Compound & Space group & System & Functional & Remark & DOS within ~0.2 eV of E$_F$ [states/eV per atom] \\
\hline
gold bismuth telluride AuBiTe$_4$ & P2/m & (1 0 0) slab, film thickness 17.6 Å & PBE & - & 0.379 \\
Mo & - & (111) film, about 8 Å thick & AM05 & - & 0.720 \\
Zr2N & P42/mnm & - & PBE & - & 0.509 \\
titanium nitride TiN & - & (1 1 0) slab, film thickness 7.5 Å & BLYP & - & 0.563 \\
GaAl2As3 & Immm & (001) surface, 16.8 Å film & PBEsol & - & 0.495 \\
strontium silicide SrSi & Cmcm & (1 0 0) slab, film thickness 9.4 Å & PBE & - & 0.647 \\
Ta2NbC3 & P-62m & (10-11) surface, 5.0 Å film & optB88-vdW & doubtful & 0.107 \\
Pd-Ni-Ga-Al compound PdNiGaAl & P4mm & (1 1 0) slab, film thickness 8.3 Å & PBE & - & 0.462 \\